Calculated properties

According to HSE06, CoLi2Br2Cl2 in No. 65 has a ΔH_f of -1.5 eV atom⁻¹.
At the r²SCAN+rVV10 level, BiPbO2F in No. 62 shows a ΔH_f of -1.7 eV atom⁻¹.
According to r²SCAN+D4, C2H4O3Se in No. 2 has a ΔH_f of -0.4 eV atom⁻¹.
At the r²SCAN+rVV10 level, TaRbS3 in No. 186 shows a ΔH_f of -1.3 eV atom⁻¹.
According to r²SCAN+rVV10, CaBe2P2 in P-3m1 has a ΔH_f of -0.9 eV atom⁻¹.
In experiments on Sn (Fd-3m), the formation enthalpy is -2.09 kJ/mol (grey tin, 298 K, relative to white tin). At the r2SCAN level, α-tin shows a ΔH_f of 0.0 eV atom⁻¹.
According to PBE, AlLi3 in No. 225 has a ΔH_f of -0.1 eV atom⁻¹.
At the r2SCAN level, CuK2O3 in No. 71 shows a ΔH_f of -1.0 eV atom⁻¹.
According to r2SCAN, CuZr2H2 in No. 139 has a ΔH_f of -0.4 eV atom⁻¹.
At the r2SCAN level, IrUGe in No. 189 shows a ΔH_f of -0.7 eV atom⁻¹.
At the r2SCAN level, Ga2Ni3Mn3 in No. 187 shows a ΔH_f of -0.2 eV atom⁻¹.
According to r2SCAN, BiCa2TlO6 in No. 14 has a ΔH_f of -1.9 eV atom⁻¹.
At the PBE level, L21 InAu2Gd shows a ΔH_f of -0.7 eV atom⁻¹.
According to r2SCAN, CoZrB4 in No. 65 has a ΔH_f of -0.6 eV atom⁻¹.
According to PBEsol, Ni6Ge2P in No. 189 has a ΔH_f of -0.5 eV atom⁻¹.
At the r2SCAN level, TaThLaO6 in No. 36 shows a ΔH_f of -3.7 eV atom⁻¹.